DFT results

At the PET-MAD-S 1.6 (machine-learned potential) level, WMoGeSi [P3m1] (remark: without LO-TO splitting) shows an ω$_{max}$(Γ) of 449 cm-1. At the GGA-PBEsol level, δ′-LiAl$_3$ (remark: without LO-TO splitting) shows an ω$_{max}$(Γ) of 368 cm-1.